Compound; Space group; System; Theory; Remark; Result
the reaction Ir(C2H4)F5* → IrF5* + C2H4* on Ir(111); -; -; r2SCAN+rVV10//rev-vdW-DF2; this method puts whole depositions too far uphill; reaction energy with each species adsorbed separately -0.35 eV
the gas-phase dissociative electron attachment e⁻ + ZnClI → ZnCl⁻ + I; -; -; B2GP-PLYP-D3(BJ)//ωB97X-D3(BJ); not checked against measurements; reaction threshold energy from thermochemistry at 0 K 1.12 eV
C6H6/RuSi(110), CsCl-type, Ru/Si-terminated surface; -; 1.7 nm² cell; r2SCAN+rVV10//rev-vdW-DF2; not checked against measurements; "mean energy of adsorption per adsorbed species at 0.6 nm⁻² (more negative = stronger binding, zero = unbound) -0.80 eV; mean energy of adsorption per adsorbed species at 1.2 nm⁻² (more negative = stronger binding, zero = unbound) -0.71 eV"
CH3CH(CH3)C(CH3)CH3 adsorbed on the Ru (10-15) facet; -; -; rev-vdW-DF2; this method missed its lab check; ΔEf [CH4(g)/H2(g) reference] 2.62 eV
isolated slab with 6 metal-atom layers built from bulk antipolar Pbca Hf0.5Zr0.5O2 in the (100) orientation; -; indexed on a 10.0 × 5.2 × 5.1 Å cell, Hf and Zr in alternate planes, with 2 × (O replaced by 2 F) on each face per 27 Å² cell; r2SCAN+rVV10; not checked against measurements; "cation Bader charge averaged over cation layer 1 on both sides (layer 1 = outermost) 2.76 e; cation Bader charge averaged over cation layer 2 on both sides (layer 1 = outermost) 2.68 e; cation Bader charge averaged over cation layer 3 on both sides (layer 1 = outermost) 2.67 e"
aqueous-phase reaction in which H2O2 oxidizes the Ge-H bond of a Ge(SiH3)2F-H cluster used to model SiGe; -; 3 further explicit waters, etchant at 1 mol/L, multistep oxidation; ωB97M-V/SMD//B3LYP-D4; this method missed its lab check; "electronic energy of the reactant complex relative to the isolated reactants -31.9 kJ mol⁻¹; electronic energy of the first transition structure (Ge–O formation accompanied by 2 H transfers) measured from the reactants at infinite separation 18.8 kJ mol⁻¹; electronic energy of the adduct intermediate relative to the separated reactants 11.4 kJ mol⁻¹; E_elec(PC) rel. to isolated reactants -416.6 kJ mol⁻¹"
cubic GaP; -; Al_i defect; r²SCAN; the guest may have taken a host atom's site; nearest-neighbour Al–P distance, charge state +1 2.31 Å
layered hexagonal (held flat) GaN with Ca on 8.33% of the cation sites and Ge on 8.33% of the cation sites; -; stress-free, one quasi-random Ga40Ca4Ge4N48 cell; r²SCAN; not checked against measurements; "lattice constant a 3.372 Å; unit-cell edge c 4.651 Å"
hydrogenated amorphous silicon carbide (SiC:H) with 42% H (modelled as Si40C44H60); -; reaction Si-C + H2 → Si-H + H-C of one molecule with one Si-C bond, at one 1.89 Å bond picked as typical, with the attacked Si bonded to 4 C, and the leaving C to 2 H and 2 Si at angles of 105°, 107° and 115° to the bond, in the product; r2SCAN+rVV10; the glass is a bond-switching model; "interatomic distance from the attacked Si center to the leaving-group C 3.36 Å; Si(attacked)–H(attacking, from the molecule) distance 1.49 Å; internuclear distance r between the attacking and transferred H atoms of the molecule 4.26 Å; C(leaving)–H(transferred) distance 1.09 Å"
Al; No. 225; random distribution of interstitial oxygen, 2.9 per 100 lattice sites; PBEsol; -; "typical O–O nearest-neighbor distance 5.57 Å; typical shortest O–Al distance for each O atom 1.88 Å; typical Al–Al nearest-neighbor distance 2.82 Å"
CO adsorbed on the Rh (211) facet; -; -; detailed balance with unit sticking on optB88-vdW//rev-vdW-DF2; the same calculation in rev-vdW-DF2 missed its lab check on binding energies; "log10 k_des (s⁻¹) at 200 °C -6.1; log10 k_des (s⁻¹) at 300 °C -2.3; log10 k_des (s⁻¹) at 400 °C 0.3"
clean Ru(0001) vs. methylated amorphous SiO2 as a proxy for SiOCH, with Si-CH3 and OH densities of 2.8 and 1.4 nm⁻²; -; "initial uptake of bis(ethylcyclopentadienyl)ruthenium after the inhibitor benzotriazole (100 Pa; a full layer wherever it stays), precursor at 10 Pa"; transition-state theory on optB88-vdW//r2SCAN+rVV10 (no better than guessing on published processes); "r2SCAN+rVV10 missed its lab check on sticking probabilities; first steps on ideal surfaces, not a film's selectivity; one patch of a glass that a learned potential made; the slab may have a lower form; this approach missed its lab check on selectivity; uptake on Ru(0001) may be too high; uptake on SiOCH may be too high"; "log10 of the ratio of the uptake rate on Ru(0001) to that on SiOCH at 250 °C 14.7; log10 of the ratio of the uptake rate on Ru(0001) to that on SiOCH at 350 °C 12.2"
the gas-phase reaction [CoI2]2 → 2 CoI2; -; -; a collision-limit estimate on ωB97M(2)//PBE0-D3(BJ); "not checked against measurements; a ground state's spin is unsure; spin-orbit coupling is treated only roughly"; "log10 of the upper limit to the high-pressure-limit rate constant (s⁻¹) at 200 °C 2.2; log10 of the upper limit to the high-pressure-limit rate constant (s⁻¹) at 300 °C 4.9; log10 of the upper limit to the high-pressure-limit rate constant (s⁻¹) at 400 °C 6.8"
monoclinic (P21/c) ZrO2 with Ba on 3.12% of the cation sites and compensating vacancies on 1.56% of the O sites; -; clamped to the polar phase's (001) plane at 0% biaxial strain, in its own lowest orientation, one quasi-random Zr31BaO63 cell; LDA; not checked against measurements; "average clamped static dielectric constant 19.7; static ε^S33 in the film frame, long axis along the normal and twofold axis in the plane 16.5; mean high-frequency relative permittivity 5.30; smallest eigenvalue of the static εr tensor at zero strain change 16.2; intermediate principal low-frequency dielectric constant at constant strain, ionic plus electronic 21.1; highest principal static relative permittivity at constant strain 21.8"
SiF2 adsorbed on H-terminated Si(100)-(2×1) with one H per dimer atom; -; coverage 0.85 per nm², reacted: its Si on 2 Si, inserted into a surface bond, and in the surface 1 Si-Si bond opened; RPBE-D3//r2SCAN+rVV10; "not checked against measurements; other products may be lower"; reaction energy for chemisorption from the gas, with reaction at the surface (negative = exothermic) -1.61 eV
the aqueous conversion of [Sn(C2O4)(H2O)2] (distorted seesaw, singlet, ligand bound by 2 carboxyl O) to [Sn(C2O4)(H2O)3] (square pyramidal, singlet, ligand bound by 2 carboxyl O); -; "balanced by liquid water; ligand, in any protonation state: oxalate"; r2SCAN-D4/SMD//B3LYP-D4 with no outer waters; not checked against measurements; Gibbs energy change under standard-state conditions at 25 °C 4.8 kJ mol⁻¹
ZrO2; No. 29; N_O defect, on the 4a site with 3 Zr + 1 O neighbours at a mean 2.23 Å; DD-RSH-CAM; -; "nearest-neighbour N–Zr distance, charge state -1 2.00 Å; N off-site displacement, q = -1 0.05 Å"
gallium zinc oxide (amorphous, 1 Ga per 5 Zn); -; "O vacancy holding one H (charge 0; as H on metal; the missing O was bonded to 4 Zn; nearest metals Zn at 1.8 Å, Zn at 1.8 Å, Zn at 2.2 Å, Zn at 2.7 Å and Zn at 3.3 Å)"; HSE06 on r2SCAN geometries; "not checked against measurements; a learned potential made the glass; it may ionize in a larger cell; this form is never the stable one in HSE06"; "RMS field spread σB of the whole In, Ga and H EPR hyperfine pattern about its center of gravity 3.8 mT; overall ESR hyperfine broadening from In, Ga and H nuclei (standard deviation σ, single dominant nucleus excluded) 0.7 mT; participation ratio (PR) of the spin density as a fraction of a roughly 150-atom cell 0.045"
beta-Si3N4 (0001) surface, 6.0 NH2/nm² + 6.0 NH/nm²; -; "reaction N-SiH(NMe2)2* + N2H4 → N-SiH(NMe2)(NHNH2)* + HNMe2 (co-reactant's ligand exchange; following N-H* + SiH(NMe2)3 → N-SiH(NMe2)2* + HNMe2; the grafted Si is bonded to one NH of the surface), 1.50 nm² cell"; transition-state theory on HSE06-D3(BJ)//r2SCAN+rVV10; "r2SCAN+rVV10 missed its lab check on barriers; a higher saddle may lie on the way"; "log10 k (s⁻¹) for barrier crossing from the adsorbed state, 300 °C -1.5; log10 k (s⁻¹) for barrier crossing from the adsorbed state, 400 °C 0.5"
Ga2O3 in the amorphous phase; -; Ga atom (bonded to 6 O at 1.87 to 2.13 Å), defect-free, quenched sample 4; LAK on r2SCAN geometries; "such values missed their lab check; a learned potential made the glass"; NQCC C_Q for Ga-71 -12.9 MHz
chlorinated (-111) facet of m-HfO2 carrying 9.2 Cl per square nanometre; -; reaction Hf(C2H5)2* + 2 Cl* → Hf vacancy + HfCl2(C2H5)2(g) at a top Hf atom (originally bonded to 4 O and 3 Cl), 1.31 nm² cell; r2SCAN+rVV10; "not checked against measurements; includes the strain of a crowded layer; may include a rearrangement of the surface"; desorption energy (E_des) of the etch product 1.83 eV
α-cristobalite SiO2(101) with 2.4 OSiMe3 and 2.4 OH per nm²; -; "N atom (in C2H6N; bonded to 2 C, and to Si of the surface) of reacted Sn(NMe2)4 (split into C4H12N2Sn (with no bond to the surface), C2H6N (on Si) and C3H9N (with CH3 from the slab, with no bond to the surface)), coverage 0.61 per nm²"; r2SCAN on r2SCAN+rVV10 geometries; "one of several forms of this termination; other products may be lower"; "ground-state Bader charge of N -1.52 e; Bader charge of N with the core hole (hole charge included) -1.33 e; screening electrons gained by the adsorbate with the core hole (Bader count, which overstates charge transfer) 0.21"
splitting of adsorbed TaNCl2 into adsorbed TaNCl and one chlorine adatom on the nitrogen-terminated (10-11) plane of epsilon-phase TaN; -; -; rev-vdW-DF2; this method puts whole depositions too far uphill; reaction energy with each species adsorbed separately -0.12 eV
clean Cu(111); -; "reaction Hf(NEtMe)4 → C12H31HfN4* + H* (by C-H scission; Hf(NEtMe)4 = tetrakis(ethylmethylamido)hafnium) at a full inhibitor layer of 3-hexyne (bound by hexyne → C6H9* + ½ H2; 2.7 per nm²), less one molecule per cell,, 1.48 nm² cell"; r2SCAN+rVV10; "not checked against measurements; the inhibitors move aside, over an unknown barrier"; "ETS relative to the separated reactants 0.15 eV; reaction barrier from the adsorbed state 1.23 eV; ΔETS = ETS(with inhibitor) − ETS(without inhibitor), best site on each surface 1.47 eV"